Simulation summary

Task: estimate the GGA-PBEsol result for Pd₂In₃ [P-3m1] (at the r2SCAN equilibrium geometry).
Answer: ballistic conductance per unit area across the (0001) plane 0.419 ×10¹⁵ S/m², ballistic conductance per unit area across the (10-10) plane 0.542 ×10¹⁵ S/m², ballistic conductance per unit area across the (11-20) plane 0.528 ×10¹⁵ S/m² and ballistic conductance per unit area across the (10-11) plane 0.520 ×10¹⁵ S/m²

Task: estimate the r²SCAN+SOC result for Ca [Im-3m] (remark: not checked against measurements; the lattice has imaginary phonons at 295 K in one or more functionals).
Answer: ballistic conductance per unit area across the (001) plane 0.698 ×10¹⁵ S/m², ballistic conductance per unit area across the (110) plane 0.682 ×10¹⁵ S/m², ballistic conductance per unit area across the (111) plane 0.657 ×10¹⁵ S/m² and orientation-averaged ballistic conductance per unit area 0.683 ×10¹⁵ S/m²

Q: What does r²SCAN+SOC give for Ti₃AuH₃ [Pm-3n] (at the r2SCAN equilibrium geometry)?
A: The ballistic conductance per unit area across the (001) plane is 0.423 ×10¹⁵ S/m², the ballistic conductance per unit area across the (110) plane is 0.422 ×10¹⁵ S/m² and the ballistic conductance per unit area across the (111) plane is 0.440 ×10¹⁵ S/m².

Task: estimate the r²SCAN+SOC result for BaHg₂Tl₂ [P4₂/mnm] (at the r2SCAN equilibrium geometry).
Answer: ballistic conductance per unit area across the (001) plane 0.253 ×10¹⁵ S/m², ballistic conductance per unit area across the (100) plane 0.165 ×10¹⁵ S/m², ballistic conductance per unit area across the (110) plane 0.160 ×10¹⁵ S/m², ballistic conductance per unit area across the (101) plane 0.247 ×10¹⁵ S/m² and ballistic conductance per unit area across the (111) plane 0.239 ×10¹⁵ S/m²